1. O6 U1 V2 (P-31m, no. 162), Nb_V, 25% Nb substitution: HSE06 total spin moment ms of the cell 8 Bohr magnetons, highest spin moment of any atom 1.512 Bohr magnetons
2. Sr2CuWO6 (I4/m), (100) surface, 5.4 Å film: HSE06 ionization potential (IP) 6.15 eV
3. Ca2GaAl2 (C2/m), neutral Al vacancy (4-fold site), 30-atom cell: PBEsol density of electronic states g(E) within roughly 0.4 eV on either side of the Fermi level 0.528 states/eV per atom
4. Al5GaPAs2Sb3 (Cm): HSE06 average distance from Ga to its 4 nearest neighbors 2.526 angstrom, average distance from Al to its 4 nearest neighbors 2.556 angstrom
5. Hf1 Se8 Ta1 Zr2 (C2/m, no. 12), neutral Zr_i, 24 atoms/cell: r²SCAN+D3(BJ) density of electronic states g(E) within roughly 0.4 eV on either side of the Fermi level 0.341 states/eV per atom
6. V1 Zn7 (Fm-3m, no. 225), neutral Vac_Zn (next to 12 Zn), 32 atoms/cell: r2SCAN (remark: doubtful: two programs disagree under PBEsol) total spin moment ms of the cell 2.462 Bohr magnetons, highest spin moment of any atom 1.540 Bohr magnetons
7. trigonal barium silicide (P-3m1, no. 164), neutral Au_i, Ba-rich case, periodic cell with 27 atoms: r2SCAN formation energy 1.43 eV
8. As3 La4 P1 (Cmmm, no. 65): PBEsol formation energy from the elements -1.54 eV per atom
9. Al2 As1 In3 N4(11-20) slab (R3m, no. 160), thickness t = 3.5 Å: HSE06 ionization potential (IP) 6.07 eV
10. Ca2RhIn3 (R-3m), neutral In-on-Rh antisite, 24-atom cell: OFR2 density of electronic states g(E) within roughly 0.4 eV on either side of the Fermi level 0.482 states/eV per atom
11. In1 Sc1 Zn1(11-20) slab (P63mc, no. 186), thickness t = 8.9 Å: HSE06 density of electronic states g(E) within roughly 0.2 eV on either side of the Fermi level 0.440 states/eV per atom
12. Ru1 Ta1 Zr1, film, in (110) orientation,, roughly 11 Å in thickness, outermost Ru sites occupied by Co: HSE06 density of electronic states g(E) within roughly 0.2 eV on either side of the Fermi level 0.360 states/eV per atom, spin polarization around the Fermi energy 17.00 %, highest spin moment of any atom 1.685 Bohr magnetons
13. S4 Sn1 Zr1 (C2/m, no. 12), neutral V_S (next to 2 Sn and 1 Zr), 36 atoms per supercell, pure elements as reference: rVV10 formation energy 2.23 eV
14. O5 Sr1 Ti1 V1 (C2/c, no. 15), neutral Vac_O (site 3 of 3), 32 atoms/cell: r2SCAN density of electronic states g(E) within roughly 0.4 eV on either side of the Fermi level 0.167 states/eV per atom, spin polarization around the Fermi energy 86.21 %, total spin moment ms of the cell 6 Bohr magnetons
15. Hf1 Mg1 O6 Y2 (R3, no. 146), neutral Mg_Hf, 40 atoms per supercell, pure elements as reference: HSE06 (remark: doubtful: it includes the strain energy of another functional's geometry) formation energy 9.09 eV
16. Al2 Cu1 Ni1 Pt2 Ti2 (P-4m2, no. 115), Mn_Cu, 1-in-4 replacement: BEEF-vdW (remark: doubtful: it includes the strain energy of another functional's geometry) ΔE_sub -0.18 eV
17. Ga2 La1 Ni1 Ru1 (P4/nmm, no. 129): r2SCAN cell length a 4.408 angstrom, length of lattice vector c 9.346 angstrom
18. As1 In4 N2 P1 (P-42m, no. 111), neutral V_As, 32 atoms per supercell, pure elements as reference: PET-OMAD-S+D3(BJ) (machine-learned potential) formation energy 0.39 eV
19. BaHAt (P4/nmm), (100) surface, 14.2 Å film: HSE06 calculated VBM–CBM gap 3.57 eV
20. NiGe2 (Fm-3m): GAM density of electronic states g(E) within roughly 0.2 eV on either side of the Fermi level 0.354 states/eV per atom, average Fermi velocity 8.417 10⁵ m/s
21. Au4AlP10 (R3m), neutral P vacancy (site 3 of 4), 30-atom cell, from the pure elements: PBEsol formation energy 1.35 eV
22. Bi1 Te2 Y3 (C2/m, no. 12), Sc_Y (site 2 of 2), 1-in-15 replacement: PBEsol density of electronic states g(E) within roughly 0.4 eV on either side of the Fermi level 0.472 states/eV per atom
23. La2 O1 Se2(1 1 0) slab (Cmc21, no. 36), thickness t = 8.0 Å: HISS ionization potential (IP) 5.83 eV
24. Ca2CdAsBi (Cmc21), (110) surface, 8.6 Å film: N12 E_vac − E_CBM 2.49 eV
25. Nb6C3N (R3), neutral C vacancy (site 2 of 3), 40-atom cell, from the pure elements: r²SCAN+D3(BJ) formation energy 1.63 eV
26. Ga3PAs2 (C2/m): SevenNet-l3i5 (machine-learned potential) bulk modulus B0 74 GPa
27. Al3 Te4 (C2/m, no. 12): SG4 density of electronic states g(E) within roughly 0.4 eV on either side of the Fermi level 0.217 states/eV per atom
28. CaLaCuTe3 (P21/m), (010) surface, 8.6 Å film: HSE06 calculated VBM–CBM gap 2.05 eV
29. BaInGa2Ge (C2): MACE-MPA-0 (machine-learned potential) (remark: doubtful: it relaxed to a cell whose proportions differ from the given one's by over 8%) formation energy from the elements -0.37 eV per atom
30. Cd2 Ge1 P4 Si1 (I-4, no. 82), Hg_Cd (site 2 of 2), 1-in-10 replacement: r2SCAN cell length a 5.722 angstrom, length of lattice vector c 10.66 angstrom, mean dopant-site bond length (CN = 4) 2.563 angstrom, change in cell volume per atom -0.033 %
31. Ca1 Sr5 Zn4(1 1 0) slab (P4/mmm, no. 123), thickness t = 5.4 Å: PBEsol (remark: doubtful) density of electronic states g(E) within roughly 0.2 eV on either side of the Fermi level 0.846 states/eV per atom
32. Hf1 S8 Zr3 (R-3m, no. 166): vdW-DF3-opt1 (remark: doubtful: it includes the strain energy of another functional's geometry) formation energy from the elements -1.73 eV per atom